DFT results

Formula & Space group & Case & Theory & Result \\
\hline
CdAg2Li & Fm-3m & - & PET-OMAD-S (machine-learned potential) & lowest optical phonon frequency at Γ (imaginary shown as negative) 94.32 1/cm \\
Zr2NbO6 & P-3m1 & - & DFT (PBE) & lowest optical phonon frequency at Γ (imaginary shown as negative) 101.1 1/cm \\
zinc-blende CdS & F-43m & +0.75% uniaxial strain along [111] & revPBE+D3 & lowest optical phonon frequency at Γ (imaginary shown as negative) 246.6 1/cm \\
rhombohedral Bi2Se3 & R-3m & +1.6% biaxial strain in the (0001) plane & PET-OMAD-S+D3(BJ) (machine-learned potential) & lowest optical phonon frequency at Γ (imaginary shown as negative) 48.08 1/cm \\
InSe (indium(II) selenide) & - & two-dimensional structure & PET-OMat-S (machine-learned potential) & lowest optical phonon frequency at Γ (imaginary shown as negative) 31.16 1/cm \\
Ga2AgLi & Fm-3m & on the lattice of LiPdGa2 & SevenNet-l3i5 (machine-learned potential) & lowest optical phonon frequency at Γ (imaginary shown as negative) 114.5 1/cm \\
ordered Mg0.5Zn0.5Se & P3m1 & - & DFT (PBE) & lowest optical phonon frequency at Γ (imaginary shown as negative) 52.75 1/cm; average ε∞ 5.868; static refractive index n(0) averaged over directions 2.422 \\
SnK4Te4 & P-43m & - & DFT (PBEsol) & lowest optical phonon frequency at Γ (imaginary shown as negative) 20.76 1/cm; refractive index difference ne − no 0.000 \\
α-trilithium nitride & - & -1.5% biaxial strain in the (10-10) plane & DFT (PBEsol) & lowest optical phonon frequency at Γ (imaginary shown as negative) -100.8 1/cm; average ε∞ 5.968 \\
ordered In0.5Ga0.5N & R-3m & - & DFT (r2SCAN) & lowest optical phonon frequency at Γ (imaginary shown as negative) 127.1 1/cm \\
ordered AlAs0.5Sb0.5 & R3m & -0.8% biaxial strain in the (0001) plane & PET-OMat-S+D3(BJ) (machine-learned potential) & lowest optical phonon frequency at Γ (imaginary shown as negative) 53.91 1/cm \\
KLaTi2O6 & P4/mmm & - & MACE-MPA-0 (machine-learned potential) & lowest optical phonon frequency at Γ (imaginary shown as negative) -73.35 1/cm \\